Relaxed structures from a DFT study of N on O's site near the interface of amorphous HfO2 on amorphous InGaZn4O7

They can include metastable forms and reference structures, such as a clean host or a free molecule. Learned potentials proposed many of the starting structures, and made any amorphous part.

A periodic cell (Ga22Hf80In22NO313Zn88, charge +3, net moment 2 μB), relaxed in HSE06:
526
Lattice="11 11 0 -11 11 0 0 0 26.5684" pbc="T T T"
O 4.375 8.612 0.038
O -5.891 14.275 0.208
O -6.343 11.666 0.521
O 2.919 6.465 0.616
O -0.07 7.094 0.563
O 3.094 17.621 0.659
O -0.148 18.077 0.659
In 1.4 13.656 0.772
In 1.319 2.546 0.862
O 9.545 9.598 0.912
O 6.668 8.996 1.001
O -4.698 9.109 1.02
O -1.329 9.48 0.972
Zn 0.046 10.874 0.971
Zn -3.765 7.187 1.132
O -8.934 9.874 1.091
O 1.846 10.015 1.119
Zn -3.636 18.214 1.217
O -4.84 5.576 1.323
Zn 2.821 8.391 1.346
O 1.274 4.519 1.42
Zn 5.816 12.867 1.446
O 1.452 15.615 1.392
O 5.146 11.029 1.508
Zn -5.069 12.99 1.461
O -4.819 16.684 1.462
In -3.074 10.423 1.599
Zn -8.152 8.294 1.686
In 7.84 10.538 1.737
O -0.301 1.729 1.931
Zn -7.703 11.174 1.904
Zn 4.361 6.063 1.965
Zn 3.254 11.115 2.003
O -0.228 12.654 1.954
Zn 4.391 16.874 2.03
Zn -0.885 7.895 2.205
O -3.283 12.414 2.19
Zn -0.871 19.126 2.205
O 7.677 12.506 2.377
O -8.449 12.884 2.442
O 2.526 12.888 2.391
O 5.249 14.351 2.539
Zn 5.401 9.192 2.569
O -2.194 4.196 2.71
Zn -4.16 4.389 2.734
Ga -1.804 13.373 2.726
O -2.169 15.142 2.685
Ga -1.797 2.433 2.766
O -2.685 7.353 2.785
O 4.091 7.841 2.842
Zn -4.143 15.464 2.798
O -6.792 7.699 2.929
Zn -5.485 9.014 2.905
O -5.507 14.129 2.932
O -2.555 18.336 2.863
Zn 1.394 5.209 3.171
Zn 1.412 16.189 3.183
Zn 0.866 1.878 3.642
O 3.401 5.425 3.591
O 0.034 6.544 3.638
O -3.995 10.03 3.597
O 6.951 9.957 3.649
Zn 0.891 12.859 3.645
O -6.94 10.519 3.686
In 3.628 14.184 3.728
O 3.389 16.39 3.671
O 0.113 17.506 3.726
In -7.367 14.227 3.75
O -0.769 9.202 3.946
O 3.897 10.609 3.915
O -0.711 20.204 3.955
In -2.059 5.779 4.135
In -1.968 16.744 4.135
O 1.623 3.566 4.376
Zn 5.683 11.276 4.389
Zn -5.267 11.379 4.413
O 1.622 14.527 4.387
O -1.089 1.891 4.486
Zn 8.17 8.718 4.519
O -1.14 12.88 4.458
O 2.194 19.394 4.538
O -3.988 4.923 4.643
Ga 3.546 7.046 4.61
O 2.131 8.373 4.589
Zn -2.751 8.821 4.587
Zn -0.851 10.975 4.749
Zn 10.106 10.974 4.695
O -3.894 15.879 4.706
Ga 3.529 17.962 4.729
Ga 0.355 7.962 4.784
Ga 0.409 18.97 4.799
Ga -8.202 10.102 5.007
O -9.645 11.38 5.023
O 4.95 13.102 5.02
Ga 2.698 10.057 5.135
O 1.237 11.347 5.068
O -6.179 13.045 5.136
Zn -4.775 14.365 5.459
Zn 6.301 14.394 5.499
O -2.76 7.231 5.688
O -5.977 7.421 5.695
O 5.017 7.411 5.653
O -2.757 18.213 5.712
O -1.009 4.989 5.838
Zn 0.991 4.705 5.888
Zn 0.986 15.691 5.873
O -0.997 15.975 5.868
Zn -1.472 3.088 6.084
Zn -4.516 6.174 6.129
O -2.129 10.385 6.096
O 8.861 10.417 6.08
Zn -1.502 14.087 6.061
Zn -4.516 17.162 6.101
O 2.357 6.096 6.243
O -4.972 10.876 6.338
O 2.364 17.096 6.259
O 5.964 10.876 6.371
Ga 1.183 1.376 6.609
O 0.052 7.919 6.584
Ga 1.156 12.376 6.635
O 0.07 18.922 6.592
Zn 5.324 8.992 6.741
O -7.591 9.756 6.734
O -3.279 13.423 6.711
O 7.727 13.434 6.716
Zn -5.649 9.02 6.75
O 3.278 9.546 6.846
Zn 4.639 12.333 6.774
O 0.427 3.01 6.9
Ga -3.316 11.525 6.937
Ga 7.647 11.52 6.918
Zn -6.371 12.239 6.862
O 0.424 14.014 6.903
O -5.676 15.533 6.897
O 5.319 15.519 6.908
In -1.562 6.568 7.33
In -1.579 17.567 7.337
Zn -0.839 20.584 7.337
Zn -0.804 9.568 7.383
O 2.817 12.153 7.39
Zn 3.666 5.303 7.503
O -8.206 12.23 7.475
Zn 3.673 16.277 7.529
Zn 1.959 7.658 7.556
O 0.112 0.304 7.671
O 0.062 11.33 7.688
Zn 1.842 18.532 7.659
O -3.395 5.529 7.974
O -3.382 16.521 8.015
O -4.669 8.341 8.333
O 6.317 8.343 8.342
Ga -8.328 10.487 8.417
In -4.435 14.662 8.409
In 6.56 14.66 8.422
Ga 2.653 10.473 8.452
O -5.767 13.03 8.539
O 5.218 13.029 8.506
Zn 0.627 3.883 8.711
O -0.353 5.557 8.73
O -1.624 8.39 8.747
O -3.304 11.263 8.741
O 7.69 11.264 8.725
Zn 0.613 14.889 8.705
O -0.284 16.619 8.718
O -1.615 19.408 8.726
O 1.421 9.121 8.8
O 1.489 20.099 8.783
O 2.587 4.17 8.914
O 3.454 6.908 8.85
O 2.586 15.152 8.905
O 3.441 17.885 8.86
Zn -7.708 13.373 9.236
Zn 3.299 13.357 9.218
Ga 0.267 0.914 9.419
Zn -6.374 8.341 9.426
Ga 0.233 11.927 9.434
Zn 4.62 8.353 9.461
O -6.793 10.246 9.537
In -4.247 6.45 9.613
O 4.178 10.255 9.582
Zn -5.24 11.532 9.613
Zn 5.74 11.525 9.592
In -4.275 17.45 9.631
In -3.299 9.348 9.792
In 7.689 9.339 9.779
O 2.036 11.78 9.815
O -0.308 13.599 9.822
O -0.253 2.578 9.852
O -8.95 11.734 9.851
O -5.671 15.906 10.036
O 5.346 15.905 10.026
In -0.069 19.944 10.242
In -0.077 8.94 10.285
O -0.888 10.873 10.375
O 10.136 10.866 10.363
Zn -2.746 12.372 10.436
Zn 8.259 12.36 10.405
O -3.641 14.138 10.401
O 7.364 14.128 10.388
In 3.287 5.516 10.464
Ga -0.716 5.91 10.469
In 3.305 16.493 10.469
Ga -0.713 16.927 10.46
O -4.927 7.991 10.823
O 6.065 8.002 10.848
O -2.565 6.11 10.883
O -2.56 17.12 10.87
O 0.53 7.127 11.042
O 4.055 13.108 11.047
O 0.535 18.15 11.026
O -4.085 10.988 11.094
O 6.916 10.985 11.07
O -6.954 13.097 11.063
Zn -5.442 14.358 11.359
Zn 5.57 14.351 11.36
O -2.071 8.87 11.484
In -7.623 10.985 11.5
In 3.327 11.004 11.526
O -2.07 19.864 11.462
Zn -2.557 4.252 11.621
Zn -2.569 15.27 11.634
O -0.556 4.541 11.721
O -0.564 15.574 11.715
Zn -0.193 2.601 11.818
Zn -0.215 13.642 11.782
O -9.353 9.804 11.911
O 1.594 9.837 11.928
O 3.707 6.948 12.03
O 2.315 4.588 12.112
Zn 2.058 7.988 12.134
O 2.298 15.629 12.106
O 3.729 17.915 12.054
Zn 2.072 18.944 12.111
Zn -1.581 10.627 12.232
Zn 9.394 10.614 12.209
O -1.906 12.615 12.286
O 9.092 12.605 12.26
Zn 2.754 13.696 12.427
Zn -2.706 7.389 12.538
Ga -5.82 7.967 12.514
O -6.276 9.737 12.542
Zn -8.241 13.64 12.472
Zn -2.692 18.384 12.529
Ga 5.165 7.967 12.56
O 4.716 9.762 12.566
Zn -4.642 10.799 12.949
Zn 6.379 10.788 12.921
O 1.029 12.864 13.011
O 1.005 1.785 13.133
Zn 0.594 5.461 13.056
Zn 0.548 16.486 13.092
O -5.838 15.016 13.174
O 5.149 15.031 13.159
O 6.544 7.037 13.408
O -4.487 7.06 13.427
O -2.811 4.106 13.549
O -7.229 11.931 13.472
O 3.728 11.971 13.459
Zn 3.505 5.086 13.646
Zn -9.941 10.795 13.564
O -2.799 15.114 13.568
Zn 3.493 16.14 13.64
O 1.396 7.152 13.744
Zn 1.041 10.902 13.701
O 6.542 12.623 13.75
O -4.438 12.622 13.799
Ga 8.266 13.273 13.823
O 1.401 18.199 13.753
O -0.779 20.998 13.848
O -1.448 6.675 13.858
O -0.794 9.999 13.878
Ga -2.715 13.283 13.854
O -1.428 17.665 13.863
Zn -4.506 5.099 13.971
Zn -4.496 16.089 13.99
Zn -0.255 8.14 14.298
O -3.846 9.616 14.306
O 7.187 9.604 14.276
Zn -0.269 19.145 14.334
O 2.985 3.18 14.432
O 2.981 14.238 14.431
Zn 4.092 10.299 14.601
O -0.028 4.308 14.656
O 4.539 8.245 14.702
Zn -6.95 10.318 14.665
Hf 4.827 13.249 14.672
Hf -6.153 13.252 14.713
O -0.04 15.3 14.663
O -6.531 8.321 14.773
O 2.195 9.785 14.897
O -8.918 9.956 15.03
Hf 1.164 13.726 15.02
Hf 1.149 2.763 15.073
O 9.288 12.506 15.133
O -1.701 12.53 15.184
Hf -1.718 5.279 15.321
O 3.138 5.815 15.426
Hf 2.588 7.761 15.368
Hf -2.255 10.344 15.381
Hf 8.766 10.342 15.365
Hf -1.701 16.282 15.355
Hf 2.548 18.782 15.415
Hf -4.497 7.875 15.521
Hf 6.527 7.865 15.494
O 3.103 16.838 15.45
O -3.727 5.913 15.603
O -3.712 16.921 15.619
O 0.969 11.905 15.66
O 4.817 11.708 16.014
O -5.829 14.811 16.032
O 5.149 14.805 16.017
O 0.658 7.972 16.118
O -2.523 8.349 16.085
O -6.211 11.724 16.068
O 0.628 18.902 16.144
O -2.506 19.353 16.092
O -2.771 3.773 16.219
O 0.794 1.257 16.266
O -2.763 14.784 16.251
O -0.751 10.006 16.637
O 7.594 11.44 16.591
O -3.434 11.458 16.598
O -0.712 21.002 16.595
O 1.946 3.486 16.826
O 1.883 14.339 16.844
Hf 1.313 10.273 16.868
O -5.622 6.543 17.012
O 5.356 6.526 17.012
O -5.108 9.082 17.047
O 5.904 9.086 17.005
Hf -9.697 10.341 17.009
Hf 3.489 4.765 17.142
O -1.167 6.023 17.104
Hf 3.431 15.673 17.108
O 2.919 8.74 17.169
O -8.127 8.76 17.218
Hf -2.222 13.076 17.219
Hf 8.818 13.066 17.183
O -1.184 17.03 17.157
Hf -4.377 4.691 17.342
Hf -0.898 8.028 17.417
Hf -4.357 15.707 17.378
Hf -0.913 19.045 17.441
Hf -5.13 11.052 17.705
Hf 5.881 11.056 17.666
O -0.709 3.494 18.033
O 1.964 11.656 18.118
O -0.715 14.495 18.072
Hf -6.528 7.909 18.187
Hf 4.505 7.932 18.172
Hf 0.986 2.257 18.349
O -8.938 11.596 18.345
O -0.835 12.014 18.314
O -3.714 13.834 18.335
O 7.28 13.797 18.272
O -0.88 0.998 18.367
O 3.002 17.197 18.362
O 3.047 6.259 18.452
Hf 0.941 13.274 18.525
O 4.918 15.23 18.488
O -6.054 15.253 18.511
O 0.371 9.306 18.634
O -3.27 5.805 18.744
O 0.322 20.363 18.669
O -3.305 16.821 18.779
O -2.225 8.608 18.883
O -2.235 19.636 18.932
O -6.289 9.86 18.991
O 4.723 9.882 18.956
O -3.511 11.204 19.064
O 7.469 11.19 19.062
O 2.328 3.764 19.237
Hf -1.358 5.082 19.163
O 5.137 12.476 19.228
Hf -1.424 16.072 19.203
O 0.316 6.709 19.334
O -5.83 12.448 19.251
O 2.345 14.748 19.275
O 0.343 17.811 19.384
Hf -1.627 10.562 19.562
Hf 9.351 10.574 19.628
O -5.395 7.32 19.821
O 5.627 7.424 19.851
Hf 1.858 5.59 20.146
Hf -6.787 14.188 20.061
Hf 4.213 14.201 20.082
Hf 1.866 16.619 20.114
Hf -3.327 7.521 20.166
Hf 7.205 12.947 20.241
O -2.353 3.596 20.344
Hf -3.792 12.947 20.319
Hf -3.319 18.623 20.274
Hf 1.092 8.727 20.384
O -2.347 14.597 20.396
Hf 1.07 19.689 20.389
O 0.553 1.984 20.456
O 0.641 12.933 20.519
Hf -6.637 10.923 20.602
Hf 4.4 10.941 20.582
O 2.442 10.231 20.682
O -0.048 15.614 20.735
O 2.75 18.497 20.686
O -0.071 4.603 20.787
O 2.701 7.473 20.835
O -8.575 10.184 20.806
O -2.015 12.077 20.848
O -1.986 6.322 20.921
O 8.948 12.094 20.893
O -1.995 17.356 20.943
O -0.101 10.278 21.049
O -7.721 12.646 21.017
O 5.951 14.4 21.103
O -0.074 21.312 21.102
O -2.583 9.415 21.227
O 3.365 12.626 21.176
O -5.11 14.34 21.183
O 3.616 15.946 21.249
O 3.531 4.794 21.308
O 8.418 9.486 21.333
O -4.837 11.493 21.501
O 6.189 11.529 21.459
Hf -1.049 2.725 21.556
Hf -0.971 13.685 21.558
Hf -6.292 7.298 21.679
Hf 4.734 7.379 21.711
Hf -9.481 11.79 21.697
O -6.11 9.316 21.778
O 4.812 9.424 21.896
Hf 1.61 11.699 21.87
O 0.016 7.858 22.034
O -4.187 7.782 22.072
O 0.007 18.918 22.064
O 6.776 7.947 22.153
O 1.426 16.821 22.345
O 1.41 5.74 22.395
Hf -0.769 5.866 22.469
Hf -4.171 9.862 22.456
Hf -0.779 16.818 22.472
O 5.785 5.863 22.643
Hf 6.742 10.012 22.66
O -3.103 13.514 22.716
O -5.303 5.851 22.832
O 7.95 13.562 22.766
Hf -0.96 9.826 22.912
O 1.741 14.092 22.87
O -0.076 1.033 23.043
O 1.825 2.754 22.997
O -0.154 12.101 22.957
Hf -4.433 15.05 23.011
Hf 6.545 15.032 22.958
Hf -0.952 20.859 22.975
O 1.42 9.666 23.108
Hf 2.868 4.396 23.176
O -7.653 11.327 23.218
O -0.668 14.883 23.204
Hf 2.944 15.522 23.151
O -0.645 3.834 23.262
O 3.648 7.391 23.421
O -7.433 7.483 23.399
Hf 1.615 7.606 23.42
O 1.383 20.612 23.426
O -2.669 5.491 23.474
O -2.661 10.851 23.47
O -2.702 16.456 23.468
Hf 1.526 18.584 23.478
O 8.375 10.896 23.579
O 4.667 14.401 23.6
O -2.048 8.219 23.754
O 2.388 11.872 23.819
O -6.348 14.532 23.823
O -2.062 19.258 23.827
Hf -3.84 7.098 24.095
Hf -3.84 18.101 24.078
O -4.709 9.019 24.34
O 5.807 11.63 24.275
N -7.909 11.448 24.4
Hf 0.472 2.408 24.548
O -0.008 6.685 24.497
O 6.224 8.957 24.48
Hf 0.567 13.43 24.474
O -0.117 17.598 24.472
O -5.256 11.936 24.617
Hf -3.117 12.46 24.594
Hf 7.706 12.476 24.654
O 2.482 5.604 24.793
O 2.579 16.659 24.816
Zn -1.863 4.181 24.899
O -0.287 9.778 24.914
Hf 4.078 12.839 24.868
Zn -1.786 15.133 24.924
O -3.765 14.553 25.023
O 7.247 14.596 25.01
Hf 1.843 10.373 25.137
O -0.365 20.801 25.108
O 5.668 6.218 25.239
O -1.399 13.128 25.167
O 2.074 8.31 25.281
O -1.431 1.827 25.351
O -5.363 6.324 25.376
Hf -7.103 7.237 25.423
Hf -6.678 13.241 25.378
Hf 3.907 7.109 25.46
O 2.44 13.921 25.491
O 1.72 18.959 25.494
O 2.387 2.897 25.573
Hf -9.194 10.006 25.569
Hf -1.109 8.11 25.662
Hf -1.181 19.024 25.717
O -0.058 4.056 25.759
O -7.091 9.23 25.772
O 3.724 11.011 25.763
O 0.104 15.127 25.754
Hf -5.281 10.265 25.881
O -2.873 7.22 25.976
O -10.046 11.878 26.035
O -2.856 18 25.97
Hf 5.613 10.156 26.064
O 0.85 11.954 26.051
O -3.46 11.165 26.231
Hf 1.085 5.667 26.348
O 7.36 11.348 26.349
O 5.138 13.647 26.346
Zn 5.932 15.453 26.266
Zn -4.728 15.721 26.309
Hf 1.132 16.795 26.337
Zn 10.093 11.261 26.506
